Computed values

| Crystal | Symmetry | Case | Theory | Remark | Result |
|---|---|---|---|---|---|
| Au | Fm-3m | biaxial ε_∥ = -1.5%, (111) plane | PBEsol | - | bulk resistivity × MFP, basal plane 8.261 10⁻¹⁶ Ω m²; ρ_0 × λ (∥ c) 8.486 10⁻¹⁶ Ω m²; direction-averaged in-plane stress σ_ip (positive for tension) -3.017 GPa |
| Sn2HfSiO8 | C2/m | - | LDA | - | m_e* 0.30 mₑ |
| KHS | Cmcm | - | r2SCAN | - | theoretical minimum vertical band gap 3.757 eV |
| NbWS3Se | P3m1 | - | r2SCAN+D3(BJ) | without LO-TO splitting | highest Γ-point phonon frequency 420 cm-1 |